Simulation summary

Tetrakis(dimethylamido)hafnium adsorbed on a full inhibitor layer of HCOOH (bound by HCOOH + OH* → CHO2* + H2O; 4.1 per nm²) on amorphous SiO2 film surface with an areal OH density of 4.1/nm² (cell footprint 1.45 nm²) was studied in transition-state theory on optB88-vdW//r2SCAN+rVV10 (remark: not checked against measurements; one patch of a glass that a learned potential made; the slab has a lower form; with estimated vibrations), where its decadic logarithm of the molecular desorption rate constant in s⁻¹ at 150 °C equals 10.9. Mn(Al) in ordered In0.125Al0.875N in Cm, #8 (atomically ordered alloy, substitution at the 4b Wyckoff site, 4 neighbouring N atoms, average site–N distance 1.90 Å) was studied in r2SCAN, where its QTAIM charge of the Mn atom with the defect in the +2 charge state equals 1.69 e, its QTAIM charge of the Mn atom with the defect in the +1 charge state equals 1.62 e, its QTAIM charge of the Mn atom with the defect in the 0 charge state equals 1.49 e and its QTAIM charge of the Mn atom with the defect in the -1 charge state equals 1.28 e. Within binary-encounter-Bethe (BEB) theory on Hartree-Fock orbitals with an ωB97M-V threshold, gaseous GaMeCl2 (name: dichloro(methyl)gallium) (remark: not checked against measurements) is found to have a peak electron-impact TICS of 11.6 Å² and an electron energy at the ionization cross section maximum of 74 eV. Within rev-vdW-DF2 on r2SCAN+rVV10 geometries, one Ne atom in Si2N2O with an amorphous structure (most stable site in a single supercell, center 2.73 Å from the nearest unperturbed host atom, shortest guest–host distance d(Ne–N) = 2.76 Å) (remark: not checked against measurements; a learned potential made the glass) is found to have a solution energy (relative to the free gas, negative if bound) of 0.01 eV.